According to transition-state theory on r2SCAN+rVV10, tetrakis(dimethylamido)hafnium adsorbed on a full inhibitor layer of trimethoxy(propyl)silane (bound by Si(nPr)(OMe)3 → SiC5H13O2* + CH2O* + ½ H2; 2.0 per nm²) on clean molybdenum (110) surface (1.54 nm² of surface per supercell) (remark: not checked against measurements; with estimated vibrations) has an Arrhenius activation energy of molecular desorption at 250 °C of 0.67 eV, a log10(ν_des / s⁻¹) for desorption of the intact molecule at 250 °C of 19.1, a log10(k_des/s⁻¹) for molecular desorption at 150 °C of 11.0 and a log10(k_des/s⁻¹) for molecular desorption at 250 °C of 12.6.
According to transition-state theory on rev-vdW-DF2//r2SCAN+rVV10, RuO4 adsorbed on amorphous SiO₂ slab terminated by 4.1 F per nm² (1.45 nm² of surface per supercell) (remark: not checked against measurements; one patch of a glass that a learned potential made; the slab has a lower form) has an Arrhenius activation energy of molecular desorption at 250 °C of 0.28 eV, a log10(k_des/s⁻¹) for molecular desorption at 150 °C of 11.7, a log10(k_des/s⁻¹) for molecular desorption at 250 °C of 12.4, a log10(k_des/s⁻¹) for molecular desorption at 350 °C of 12.8 and a log10(k_des/s⁻¹) for molecular desorption at 450 °C of 13.1.
At the transition-state theory on r2SCAN+rVV10 level, RuO4 adsorbed on a full inhibitor layer of acetylacetone (enol) (bound by Hacac → C5H7O2* + ½ H2; 3.4 per nm²) on bare TiN(100) slab (1.78 nm² of surface per supercell) (remark: not checked against measurements; each molecule is taken to wait as the bound ion; it binds more strongly between the inhibitors; its electronic state is in doubt; the adsorbed precursor is ionized, so this holds only at about one per cell; with estimated vibrations) shows an Arrhenius activation energy of molecular desorption at 250 °C of 1.53 eV, a log10(ν_des / s⁻¹) for desorption of the intact molecule at 250 °C of 15.4, a log10(k_des/s⁻¹) for molecular desorption at 150 °C of -2.8, a log10(k_des/s⁻¹) for molecular desorption at 250 °C of 0.7 and a log10(k_des/s⁻¹) for molecular desorption at 350 °C of 3.0.
According to transition-state theory on ωB97M-V//r2SCAN+rVV10, SiH2Cl2 adsorbed on a-Al₂O₃ (7.2 OH/nm²) (1.11 nm² of surface per supercell) (remark: not checked against measurements; includes a surface proton's move; one patch of a glass that a learned potential made; the slab has a lower form) has an Arrhenius activation energy of molecular desorption at 250 °C of 1.00 eV, a log10(k_des/s⁻¹) for molecular desorption at 150 °C of 5.6, a log10(k_des/s⁻¹) for molecular desorption at 250 °C of 7.8, a log10(k_des/s⁻¹) for molecular desorption at 350 °C of 9.4 and a log10(k_des/s⁻¹) for molecular desorption at 450 °C of 10.5.
According to transition-state theory on optB88-vdW//r2SCAN+rVV10, MoOF4 adsorbed on β-Si3N4(0001) with 6.0 OH and 6.0 NH per nm² (1.50 nm² cell) (remark: not checked against measurements; includes a surface proton's move; the slab has a lower form) has an Arrhenius activation energy of molecular desorption at 250 °C of 1.06 eV, a log10(k_des/s⁻¹) for molecular desorption at 150 °C of 4.4, a log10(k_des/s⁻¹) for molecular desorption at 250 °C of 6.9, a log10(k_des/s⁻¹) for molecular desorption at 350 °C of 8.5 and a log10(k_des/s⁻¹) for molecular desorption at 450 °C of 9.7.
According to transition-state theory on r2SCAN+rVV10, WF6 adsorbed on bare Ru(0001) (1.01 nm² cell) has an Arrhenius activation energy of molecular desorption at 250 °C of 1.20 eV, a log10(ν_des / s⁻¹) for desorption of the intact molecule at 250 °C of 17.0, a log10(k_des/s⁻¹) for molecular desorption at 150 °C of 2.6, a log10(k_des/s⁻¹) for molecular desorption at 250 °C of 5.4, a log10(k_des/s⁻¹) for molecular desorption at 350 °C of 7.2 and a log10(k_des/s⁻¹) for molecular desorption at 450 °C of 8.5.
At the transition-state theory on rev-vdW-DF2//r2SCAN+rVV10 level, HfCl4 adsorbed on a full inhibitor layer of butanoic acid (bound by nPrCOOH → C4H7O* + O* + ½ H2; 4.0 per nm²) on clean tungsten (110) surface (1.48 nm² of surface per supercell) (remark: not checked against measurements; with estimated vibrations) shows an Arrhenius activation energy of molecular desorption at 250 °C of 0.80 eV, a log10(k_des/s⁻¹) for molecular desorption at 150 °C of 8.2, a log10(k_des/s⁻¹) for molecular desorption at 250 °C of 10.1 and a log10(k_des/s⁻¹) for molecular desorption at 350 °C of 11.3.
At the transition-state theory on ωB97M-V//r2SCAN+rVV10 level, methanesulfonic acid adsorbed on amorphous HfO2 with 6.7 OH per nm² (1.19 nm² cell) (remark: not checked against measurements; one patch of a glass that a learned potential made) shows an Arrhenius activation energy of molecular desorption at 250 °C of 1.15 eV, a log10(k_des/s⁻¹) for molecular desorption at 150 °C of 4.1, a log10(k_des/s⁻¹) for molecular desorption at 250 °C of 6.7, a log10(k_des/s⁻¹) for molecular desorption at 350 °C of 8.5 and a log10(k_des/s⁻¹) for molecular desorption at 450 °C of 9.8.
At the transition-state theory on optB88-vdW//r2SCAN+rVV10 level, (dimethylamino)trimethylsilane adsorbed on amorphous TiO2 with 4.1 OH per nm² (1.46 nm² cell) (remark: not checked against measurements; one patch of a glass that a learned potential made) shows an Arrhenius activation energy of molecular desorption at 250 °C of 1.12 eV, a log10(k_des/s⁻¹) for molecular desorption at 150 °C of 5.7, a log10(k_des/s⁻¹) for molecular desorption at 250 °C of 8.3, a log10(k_des/s⁻¹) for molecular desorption at 350 °C of 10.0 and a log10(k_des/s⁻¹) for molecular desorption at 450 °C of 11.2.